{"compound": "diamond cubic Si", "space_group": "Fd-3m", "system": "(311) surface, 9.8 Å film, hydrogen-capped", "method": "HSE06@PBE", "calculated smallest direct gap [eV]": 2.183, "observed": "bulk Si (Fd-3m): smallest direct gap = 3.48 eV"}